Simulation summary

When Ta9Te8 (P1) is calculated with r2SCAN meta-GGA, the Drude plasma energy ħΩ_p is 1.26 eV, the RMS Fermi velocity is 1.90 ×10⁵ m/s, the interconnect figure of merit ρλ is 62.7 ×10⁻¹⁶ Ω m², the lowest free-carrier plasma energy is 0.58 eV, the maximum plasma energy ħω_p is 1.67 eV and the electrical resistivity times electron mean free path (ρ·λ) for transport along the best axis is 38.9 ×10⁻¹⁶ Ω m².

We ran HSE06 hybrid DFT on C28H36N2 (P-1) and found that its theoretical band gap is 5.2 eV.